Calculated properties

Ba2CoBr6 in P21/c was studied in DFT-HSE06, where its maximum absolute site-projected moment within Co spheres equals 2.68 Bohr magnetons.

Within DFT-r2SCAN, Ba₂ZnAl₄Ge₃ in P4̄m2, no. 115 is found to have a volume per atom of 22.7 Å^3/atom.

SmTiGe in P4/nmm was studied in DFT-r2SCAN, where its plasma frequency equals 2.64 eV, its v_F,rms equals 3.16 ×10⁵ m/s, its bulk resistivity × electron mean free path equals 24.7 ×10⁻¹⁶ Ω m², its plasma frequency along the direction where it is lowest equals 1.42 eV, its maximum plasma frequency equals 3.07 eV and its best-axis ρλ equals 18.6 ×10⁻¹⁶ Ω m².

Ca₈Ag₂In in Cm, no. 8 was studied in DFT-r2SCAN, where its ΔH_f equals -0.22 eV/atom.

Within DFT-r2SCAN, Na₆OsO₆ in R3̄, no. 148 is found to have a magnetic moment of 0.00 Bohr magnetons per atom.

Within r²SCAN+rVV10, BaAu2SnSe4 in C2221 is found to have an elastic stiffness constant C11 of 75.1 GPa, an elastic stiffness constant C12 of 31.3 GPa, an elastic stiffness constant C13 of 32.2 GPa, an elastic stiffness constant C22 of 41.3 GPa, an elastic stiffness constant C23 of 19.3 GPa and an elastic stiffness constant C33 of 44.3 GPa.

Within DFT-r2SCAN, Sc₂Co₃Si in R3̄m, no. 166 is found to have a magnetic polarization J of 0.37 T and a P(E_F) of -6 %.

CaNi₂(PO₄)₂ in R3̄, no. 148 was studied in r²SCAN+U, where its largest spin magnetic moment in an atom-centered sphere equals 1.72 Bohr magnetons.